DFT results

HSE06+D3 run on AlSBr [Pmn2₁, no. 31] finished: computed band-gap energy = 3.8 eV